Calculated properties

pristine am-Al2O3 surface, C atom (bonded to H, 2 C and Ru; one of 10 alike) of intact adsorbed RuCp2, adsorbate coverage of 0.90 per nm²
functional: r2SCAN on r2SCAN+rVV10 geometries
remark: one small patch, and a learned potential made the glass; a bond of the surface opens
Bader charge on C in the ground state: -0.07 e
atoms-in-molecules (AIM) charge on C with the core vacancy present and its charge counted: -1.21 e
change in adsorbate Bader electron population from the ground state to the core-hole state (overestimates electron transfer): 0.10
spread of the C 1s initial-state shifts across like atoms (highest minus lowest): 0.47 eV

zinc-blende GaP [F-43m], Cd on Ga's site next to N on P's site, charge -1, atom: N with 3 Ga at 1.99 Å and 1 Cd at 2.31 Å, part of the defect
functional: PBEsol ΔSCF on r2SCAN geometries
remark: such values missed their lab check; one k-point can split like atoms by about 0.3 eV
N 1s core-level binding energy shift relative to substitutional N on the P site in charge state 0: -0.74 eV

amorphous In-Zn mixed oxide with a molar In-to-Zn ratio of 2:1, O atom (bonded to 3 In and 1 Zn; 2.99 Å from the defect) at two interstitial H from a split H2 (charge 0; as one H on metal and a hydroxyl; the metals nearest to either H are Zn at 1.6 Å, Zn at 2.4 Å, In at 2.5 Å, Zn at 2.6 Å and In at 2.7 Å)
functional: DFT-r2SCAN
remark: not checked against measurements; a learned potential made the glass; with the core hole its sign may differ
O 1s binding energy shift in the initial-state approximation, relative to the O mean in the pristine film: -0.20 eV
ΔE_B(O 1s, initial state) with respect to the same site in the defect-free cell: 0.06 eV

clean AlN(10-10), Si atom (in H4Si2; bonded to 2 H and Si, and to N of the surface; one of 2 alike) of reacted Si2H6 (split into H4Si2 (on N) and 2 × H (on Al)), adsorbate coverage of 1.08 per nm²
functional: PBEsol ΔSCF on r2SCAN+rVV10 geometries
remark: its lab check passed, but had no case like this; other products may be lower
Si 2p3/2 core-level binding energy (CLBE, from the surface's pre-adsorption vacuum level, aligned to one measured peak): 106.15 eV

In2O3 in the amorphous phase, O atom (neighbours In at 2.06 Å (which has 5 O), In at 2.12 Å (6 O), In at 2.15 Å (6 O); 3.86 Å from the defect) at an O vacancy (charge +2; the missing O was bonded to 4 In; nearest metals In at 2.1 Å, In at 2.1 Å, In at 2.6 Å, In at 3.0 Å and In at 3.5 Å), spectral broadening 1 eV, measured ZnO peak used as the energy calibration standard
functional: r2SCAN with a full core hole
remark: such values missed their lab check; a learned potential made the glass
rising-edge energy at 0.25 Mb in the O K-edge absorption spectrum: 531.15 eV
centre of gravity of the oxygen K-edge X-ray absorption spectrum over 528–548 eV: 538.34 eV
energy of the 1st of 3 peaks in the oxygen K-edge X-ray absorption spectrum: 533.1 eV
position of the 2nd of 3 oxygen K-edge absorption peaks: 535.5 eV
photon energy at the 3rd of 3 O K-edge absorption maxima: 538.4 eV

iridium(IV) oxide [P42/mnm, no. 136], zinc at the iridium position (ZnIr)
functional: optB86b-vdW on r2SCAN geometries
remark: not checked against measurements
solution energy of Zn relative to bulk Zn and bulk Ir: -1.03 eV

bare Ir(111), band of the symmetric C-H stretch of CH3 bonded to Ir (one mode per cell) at the reacting site after the step SiMe3* → SiMe2* + Me* (earlier: SiMe3(NMe2) dissociates at its bond to NMe2), 1.0 nm² cell
functional: DFT-PBEsol
remark: not checked against measurements; the product may have lower forms
IR intensity per cell from the dynamic dipole normal to the surface: 5.2 km/mol

NH2/NH-terminated a-Si3N4 (4.3 NH2 nm⁻², 4.3 NH nm⁻²), etch step (*N)2SiF2 + HF(g) → (*N)SiF3 + *NH (HF breaking the Si-N back bond; once the site has reacted with 1 HF), site: Si, initial bonds: F 1.59 Å, F 1.60 Å, N 1.72 Å, N 1.73 Å, bond broken: 1.72 Å, cell area: 1.16 nm²
functional: HSE06-D3(BJ)//r2SCAN+rVV10
remark: not checked against measurements; its edge-sharing tetrahedra may be unusually reactive; one patch of a glass that a learned potential made; one site of one small amorphous model; the surface is metastable, as it has a lower form
product energy relative to the separated reactants: -0.96 eV

polar orthorhombic Hf0.5Zr0.5O2 (space group 29) with cation-site Sr at 6.25% and compensating O vacancies on 3.12% of the O sublattice, biaxially strained (-2%) (111) film, single Hf15Zr15Sr2O62 SQS, coherent polarization reversal through the tetragonal structure
functional: r2SCAN+rVV10
remark: not checked against measurements; the tetragonal structure is distorted; the reversed state isn't stable
barrier to the t-phase: 29.9 meV per formula unit

rutile-phase TiO2 doped substitutionally with 1 Al in place of Ti and interstitially with 1 H per 8 formula units, lowest-energy configuration found, (101) film coherently strained to SnO2, space group P1, ideal rutile axes
functional: r2SCAN+rVV10
remark: not checked against measurements; for one orientation of the dopants; the film keeps a shear from its dopants' order
lattice parameter a: 4.810 angstrom
b lattice parameter: 4.687 angstrom
lattice constant c: 2.918 angstrom

one O atom on free-standing graphene with a divacancy whose 4 rim atoms are replaced by O
functional: HSE06-D3(BJ) on r2SCAN+rVV10 geometries
remark: barely checked against measurements; a lower site may be missing
energy required to remove the atom from its most stable site to the free-atom state: 3.38 eV
deepest-site binding energy relative to ½ O2 (negative if favourable): -0.70 eV
deepest-site energy with respect to the adsorbed atom on the undefected layer: -1.78 eV

InMe3 adsorbed on bare Ru(10-10), coverage 1.09 per nm², reacted: split into InCH3 (on Ru) and 2 × CH3 (on Ru), 2 In-C bonds opened
functional: r2SCAN+rVV10
E_c^nl contribution to E_ads: -0.69 eV

a-In–Ga–Zn–O with cation ratio In:Ga:Zn = 2:3:1, O atom (bonded to 2 Ga and 1 Zn; 2.46 Å from the defect) at interstitial H (charge -1; as H on metal; nearest metals Zn at 1.6 Å, Ga at 1.7 Å, Ga at 3.2 Å, Ga at 3.5 Å and Zn at 3.6 Å)
functional: HSE06 on r2SCAN geometries
remark: such values missed their lab check; a learned potential made the glass; usually not the lowest form at this charge
electric quadrupole coupling constant C_Q of the O-17 nucleus: 6.19 MHz

wurtzite GaN [P63mc], Fe on Ga's site next to O on N's site, charge +1, spin 5/2, about Cs symmetry, nucleus: Ga with 4 N at 1.94 to 1.96 Å, 3.18 Å from the atom with the most spin, mean of 2 alike
functional: r2SCAN on HSE06 geometries
e²qQ/h for ⁶⁹Ga: 6.57 MHz
Voronoi spin population of the atom: 0.011 electrons

single aluminum adatom on aluminum (111) with bismuth on a quarter of the top-layer lattice sites
functional: RPBE
remark: not checked against measurements; the search for paths was incomplete; a lower route may have been missed; a lower site may have been missed; the adatom is metastable, as it's lower once it enters or rearranges the surface; it may sink or react before it hops; a saddle lies slightly off the traced path; the added element's arrangement is assumed
adatom migration barrier for hopping in the most favourable direction: 0.571 eV
exchange diffusion barrier with a surface atom: 0.270 eV

gaseous Ti(NEt2)4, name: tetrakis(diethylamido)titanium
functional: ωB97M-V without VV10//ωB97X-D3(BJ)
magnitude of the dipole moment: 0.36 D

an extra F atom in amorphous Cu50Ta50, in one cell, at the highest saddle of the easiest endless path, with nearby atoms Ta 2.12, Ta 2.17, Cu 2.27, Cu 2.32, Ta 2.34, Ta 2.66, Ta 2.72 Å away, without zero-point energy
functional: RPBE on rescaled r2SCAN geometries
remark: not checked against measurements; for H in metallic glasses such barriers are mostly above the measured ones; a learned potential made the glass
activation energy Q_p for permeation from gaseous F2 on a per-atom basis: -0.51 eV
activation energy for diffusion: 1.49 eV

Re at an Ru site in a-Ru46W28N26, averaged over sites
functional: RPBE on r2SCAN geometries
remark: not checked against measurements; a learned potential made the glass; only 2 sites gave a value
substitutional energy with respect to bulk rhenium and bulk ruthenium: -0.19 eV

amorphous Ga-Zn mixed oxide with a molar Ga-to-Zn ratio of 1:5, Zn atom (with a share of the trapped electrons; neighbours O at 1.99, 1.99 and 2.00 Å; nearest metal Ga at 2.38 Å; 2.64 Å from the defect) at an O vacancy holding one H (charge -1; as H on metal; the missing O was bonded to 1 Ga and 3 Zn; nearest metals Ga at 1.7 Å, Zn at 1.8 Å, Zn at 2.3 Å, Zn at 2.6 Å and Zn at 3.1 Å)
functional: HSE06 on r2SCAN geometries
remark: such values missed their lab check; a learned potential made the glass; it may ionize in a larger cell; metals trap two of the electrons, and in HSE06 such forms are almost never as stable as charge +1
electric quadrupole interaction constant C_Q(⁶⁷Zn): -11.3 MHz
asymmetry parameter of the nuclear quadrupole interaction: 0.50

hydroxylated (101) surface of α-cristobalite SiO2, 4.9 OH nm⁻², all single silanols, reaction O-SiHMe2* + O3 → O-SiHMe(OOOMe)* (oxidant's insertion; following O-H* + SiH2Me2 → O-SiHMe2* + H2; the grafted Si is bonded to one O of the surface), 1.63 nm² slab cell
functional: r2SCAN+rVV10
remark: other bonds change too
ZPE contribution to the surface reaction barrier E_a, referenced to the adsorbed reactant: -0.02 eV
ZPE contribution to the saddle-point energy relative to the separated reactants: 0.00 eV
zero-point energy correction to the reaction energy from the separated reactants to the product: 0.16 eV

amorphous In-Zn oxide (In:Zn = 1:1), In atom (bonded to 5 O; to 6 O without the defect; 2.88 Å from the defect) at an O vacancy (charge 0; the missing O was bonded to 3 In and 1 Zn; nearest metals Zn at 1.6 Å, In at 2.0 Å, In at 2.0 Å, In at 2.9 Å and In at 3.1 Å)
functional: DFT-r2SCAN
remark: not checked against measurements; a learned potential made the glass; with the core hole its sign may differ
In 1s binding energy shift in the initial-state approximation, relative to the In mean in the pristine film: 0.24 eV
ΔE_B(In 1s, initial state) with respect to the same site in the defect-free cell: 0.12 eV

Cl-terminated (-111) surface of monoclinic HfO2 with 9.2 Cl atoms per nm², reaction Hf(tfac)3* + Cl* + Htfac(g) → Hf(tfac)4* + HCl(g) (tfac = trifluoroacetylacetonate) at a top Hf atom (originally bonded to 4 O and 3 Cl), lateral cell area of 1.31 nm²
functional: ωB97M-V//r2SCAN+rVV10
remark: not checked against measurements; crowded by its periodic images; includes the strain of a crowded layer; may include a rearrangement of the surface
ΔE_uptake of the ligand: 0.40 eV

amorphous In-Zn oxide (In:Zn = 5:1), O atom (neighbours In at 2.14 Å (which has 5 O), In at 2.14 Å (6 O), In at 2.23 Å (6 O), In at 2.30 Å (6 O)), defect-free, quenched sample 6, 1 eV broadening, energy scale calibrated to ZnO's measured peak
functional: r2SCAN with a full core hole
remark: not checked against measurements; a learned potential made the glass
maximum cross-section σ_max of the 1st of 2 O K-edge absorption peaks: 1.18 Mb
σ_abs at O K-edge peak 2 of 2: 0.77 Mb

gaseous CrO2(OH)(OiPr), name: hydroxo(isopropoxo)dioxochromium
functional: binary-encounter-Bethe (BEB) theory on G0W0 levels//ωB97X-D3(BJ)
remark: not checked against measurements
σ_ion (total, electron impact, 100 eV): 18.2 Å²
σ_ion (total, electron impact, 200 eV): 15.4 Å²
σ_ion (total, electron impact, 500 eV): 9.57 Å²
σ_ion (total, electron impact, 1000 eV): 5.94 Å²

reaction Ni(dmap)2* → Ni(CH3N(CH3)CHCH(CH3)O)(dmap)* + H* on Ni/Si-terminated NiSi(111) precovered with 3.9 CH3 per nm², 1.54 nm² cell, dmap: 1-dimethylamino-2-propoxide
functional: r2SCAN+rVV10//rev-vdW-DF2
remark: the same calculation in rev-vdW-DF2 missed its lab check on clean surfaces' barriers; the layer rearranges into a higher form than its reference, and a lower one may exist; the clean surface was searched harder than the layer
TS energy shift, covered minus clean surface, gas-referenced: 2.07 eV

dimolybdenum nitride [I41/amd, no. 141], interstitial rhenium (Re_i) diffusion
functional: RPBE on r2SCAN geometries
remark: not checked against measurements; the host's order may not be its lowest; the perfect host can distort, which makes this less sure; a lower, disordered structure isn't counted
barrier to long-range 3D migration: 0.60 eV
dissolution energy of Re at the rate-limiting saddle point (reference: bulk rhenium): 6.97 eV

Si interstitial defect near the interface between SiO2 and the underlying Si3N4, interface 1, 2.3 Å into a-Si3N4, charge +2: bonded to 2 N, charge -2: bonded to 1 N + 3 Si
functional: HISS
remark: one site in one model; includes a wider rearrangement of the stack; the same calculation in HSE06 missed its lab check
defect level (0/-1) above E_V of a-Si3N4: 3.45 eV

amorphous Ga-Zn mixed oxide with a molar Ga-to-Zn ratio of 1:1, Zn atom (bonded to 4 O at 1.90 to 2.03 Å), pristine, quenched model 5
functional: HSE06 on r2SCAN geometries
remark: such values missed their lab check; a learned potential made the glass
electric quadrupole interaction constant C_Q(⁶⁷Zn): 26.4 MHz

alpha-quartz GeO2 [P3121], Y on Ge's site, charge +2, spin 3/2, about C1 symmetry, nucleus: Ge with 4 O at 1.74 to 1.79 Å, 1.79 Å from the atom with the most spin
functional: DFT-HSE06
remark: a lower, rearranged state exists; a state with opposed spins is lower; the ground state is unsure; the isotropic part lacks core polarization
isotropic ⁷³Ge hyperfine constant: 8.56 MHz
⁷³Ge anisotropic hf coupling A_aniso (A∥ = A_iso + 2A_aniso): 0.15 MHz

HF2⁻-induced splitting of Zr(OH)3-OZr(OH)3 (ZrO2 model cluster) at its Zr–O bond under aqueous conditions, extra explicit waters: 3, etchant: 1 M, path: new group binds to the metal first
functional: r2SCAN-D4/SMD//B3LYP-D4
remark: this method missed its lab check; includes the metal's uptake of water; the metal may hold too few waters; forms with a further bridge, which can be much lower, were left out
Gibbs energy ΔG of the post-reactive complex relative to the reactants at infinite separation (25 °C): -132.8 kJ/mol

single O vacancy near where Al2O3 meets the As-terminated (001) face of GaAs, 2.5 Å into the amorphous Al2O3 from interface 1, the upper As-terminated (001) face of GaAs against Al2O3, total charge +1, reaction: H in the O vacancy → the vacancy + H on a nearby anion
functional: HISS
remark: one path at one site in one model; not checked against measurements
forward reaction barrier: 2.31 eV

MgZn7Se8 [F-43m], Re on Zn's site, an ordered alloy, on the 4b site with 4 Se neighbours at a mean 2.47 Å, with the pure elements as reservoirs
functional: rev-vdW-DF2 with HSE06 band edges
remark: not checked against measurements
midgap formation energy: 4.42 eV
equilibrium charge state for a mid-gap Fermi level: 1 e